Computed values

TaFeMg2O6 (R3), neutral Ta-on-Fe antisite, 40-atom supercell
functional: r²SCAN+rVV10
remark: not the ground state
total magnetization of the cell: 13 μ_B
maximum local spin moment: 3.655 μ_B

K2PtCl6-type rubidium hexachlorozirconate, neutral Rb monovacancy, 36-atom supercell
functional: HSE06
calculated widest band gap in the vicinity of the Fermi level: 4.801 eV
calculated E_gap (HOMO-LUMO): 0.000 eV
maximum local spin moment: 0.042 μ_B

Ta5Mo (Cmmm), (010) surface, 20.8 Å film
functional: HISS
E_vac − E_F: 5.05 eV

AuAgMg2O4 (Cmmm)
functional: WC
calculated energy gap: 0.00 eV

LiSbF6 (lithium hexafluoroantimonate) (R-3), Hg-on-Li substitution, 1/4 substitution
functional: PBEsol
remark: doubtful
total magnetization of the cell: 0.406 μ_B
maximum local spin moment: 0.159 μ_B

BaNa4As2 (R-3m)
functional: PBEsol
cell volume per atom: 26.5 Å^3/atom

SrS3 (strontium trisulfide) (P-42_1m), (100)-oriented surface, d_slab = 16.6 Å
functional: PBEsol
conduction band minimum below the vacuum level: 4.08 eV

Ir3Fe (Pm-3m), Cu-on-Fe substitution, 1/8 substitution
functional: WC
average DOS within approximately ±0.4 eV of the Fermi level: 1.272 states/eV per atom
spin polarization around the Fermi energy: 20.68 %
total magnetization of the cell: 18.31 μ_B
maximum local spin moment: 2.444 μ_B

Sr3STeSe (P2/m)
functional: PBEsol
remark: doubtful
m_e*: 0.36 m_e

Fe5Co3 (P4/mmm), neutral Fe-on-Co antisite (site 2 of 2), 32-atom cell, Fe-rich
functional: PBEsol
defect formation enthalpy ΔH_f: 0.01 eV

Mg2Cd3Te5 (Imm2), (100) surface, 6.9 Å film
functional: PBEsol
surface formation energy: 0.33 J m-2

Cu3AsS4 (Pmn2_1), Zn-on-As substitution, 1/4 substitution
functional: MACE-MPA-0 (machine-learned potential)
substitutional energy: -0.84 eV

In2BP3 (I-4m2), (100) surface, 3.7 Å film
functional: r2SCAN
ionization energy: 4.76 eV

Zn2IrMg2 (C2/c), (100)-oriented surface, d_slab = 9.1 Å
functional: HSE06
average DOS within approximately ±0.2 eV of the Fermi level: 0.327 states/eV per atom

BaLi2O2 (P-3m1)
functional: rigid-ion Morse (force field)
modulus of rigidity (Hill average): 31.95 GPa
modulus of elasticity (Hill average): 82.76 GPa
second-order elastic constant C11: 88.45 GPa
second-order elastic constant C12: 41.97 GPa
second-order elastic constant C13: 51.96 GPa
second-order elastic constant C33: 168.4 GPa

TaAlC2 (P3m1), Ge-on-Al substitution, 1/9 substitution
functional: HSE06
average DOS within approximately ±0.4 eV of the Fermi level: 0.119 states/eV per atom

In2Sc2Y3N7 (R3m)
functional: GW (G₀W₀@PBEsol)
calculated widest band gap in the vicinity of the Fermi level: 1.580 eV
calculated E_gap (HOMO-LUMO): 1.580 eV

GaAgP2Se4S2 (C2)
functional: r2SCAN
m_e*: 0.27 m_e

IrSrBa2O6 (C2/m)
functional: MS0
magnetic moment: 0.30 μB/atom

Al2AuTi3 (Cmmm), (010)-oriented surface, d_slab = 5.9 Å
functional: HSE06
remark: doubtful: it includes the strain energy of another functional's geometry
surface formation energy: 1.99 J m-2

ZnAu2PtSc4 (R-3m)
functional: LDA
average DOS within approximately ±0.4 eV of the Fermi level: 0.770 states/eV per atom

CeYbSe3 (Cmcm), (110)-oriented surface, d_slab = 7.6 Å
functional: r2SCAN
remark: doubtful: it includes the strain energy of another functional's geometry
surface formation energy: 0.76 J m-2

orthorhombic SiS2 (Ibam), Ir substituting for Si, 1 in 16
functional: HSEsol
remark: doubtful
calculated widest band gap in the vicinity of the Fermi level: 1.401 eV

USn3 (Pm-3m)
functional: HLE17
remark: not the ground state
average DOS within approximately ±0.2 eV of the Fermi level: 2.330 states/eV per atom
average Fermi velocity: 1.336 10⁵ m/s